With MACE-MPA-0 (machine-learned potential), we obtain for trigonal CsMnVF6 in P312, no. 149 a lowest optical phonon at the zone centre (negative if imaginary) of 38.66 cm⁻¹. With DFT-HSE06, we obtain for tetragonal Pt2Ag3 in I4/mmm, no. 139 a calculated band gap of 0.00 eV. With DFT-HSE06, we obtain for tetragonal Ta2Co2AlBi in I-42d, no. 122 a volume of 16.7 Å³ per atom. Calculations on tetragonal CO2 in P42/mnm, no. 136 (at 1.5 GPa) with LC-ωPBE yield a calculated smallest direct gap of 14.86 eV. Calculations on rhombohedral BaVF6 in R-3m, no. 166 with PBEsol+SOC yield a largest spin moment on one atom of 0.947 μB and a largest orbital moment on one atom, in size of 0.085 μB. With MACE-MPA-0 (machine-learned potential), we obtain for tetragonal Zn2SiO4 in I4/mmm, no. 139 a lowest optical phonon at the zone centre (negative if imaginary) of -177.9 cm⁻¹. Calculations on tetragonal HfAu2 in I4/mmm, no. 139 (at 6 GPa) with WC (remark: without LO-TO splitting) yield a top optical phonon of 158 cm⁻¹. With DFT-PBEsol, we obtain for rhombohedral Sr3Cr2O8 in R-3m, no. 166 (uniaxial strain ε = -0.75% along [0001]) a density of states within about 0.4 eV of the Fermi level of 0.383 states/eV per atom, a spin polarisation near the Fermi level of 97.82 %, an energy relative to the unstrained cell of 0.400 meV/atom and a uniaxial stress, positive in tension of -1.197 GPa. Calculations on trigonal Mn6O in P-31m, no. 162 (uniaxial strain ε = -0.75% along [11-20]) with PBEsol+DMFT yield a largest lasting moment of a d shell in the paramagnet of 0.630 μB, a largest instantaneous moment of a d shell of 2.176 μB and a mass enhancement of the quasiparticles of 1.843. Calculations on rhombohedral KNaSr2Cl6 in R3, no. 146 (-2.4% biaxial strain in (10-10), no Poisson relaxation) with OFR2 yield a mean electron mass of 0.45 electron masses. Calculations on monoclinic CdNb2O6 in C2/m, no. 12 (-3.6% equibiaxial strain in (001)) with DFT (LDA) yield an energy relative to the unstrained cell of 25.23 meV/atom and a mean in-plane stress, positive in tension of -8.674 GPa. Calculations on monoclinic NiC2N2SeS in Cm, no. 8 (parallel spins) with DFT (LDA) yield a largest spin moment on one atom of 1.192 μB.